Calculated properties

an extra Ni atom in amorphous ZrO2, charge +3, Fermi level at mid-gap, mean over cells' lowest sites by DD-PBE0 on r2SCAN geometries (remark: not checked against measurements; a learned potential made the glass) → incorporation energy relative to an isolated Ni atom -2.76 eV
cobalt metal (#225), P–vacancy complex, ferromagnetic, P next to 12 Co, including the vacancy's formation, P taken from P2 gas by PBEsol on rescaled RPBE geometries (remark: not checked against measurements) → dissolution energy neglecting zero-point vibrations -2.34 eV, energy of solution E_sol corrected for zero-point vibrations using RPBE frequencies -2.33 eV
cobalt disilicide (#225), Pd_Co, rich limits set by the pure elements or spontaneous vacancies, ignoring other compounds by optB86b-vdW on r2SCAN geometries (remark: not checked against measurements) → solution energy of Pd under Co-rich conditions, relative to bulk Pd 0.72 eV, solution energy of Pd under Si-rich conditions, relative to bulk Pd -0.62 eV
molybdenum mononitride (#62), Bᵢ, most stable site, B taken from α-rhombohedral B by PBEsol on rescaled r2SCAN geometries (remark: not checked against measurements; the defect's cell may have distorted, which slightly raises its energy) → dissolution energy neglecting zero-point vibrations 3.50 eV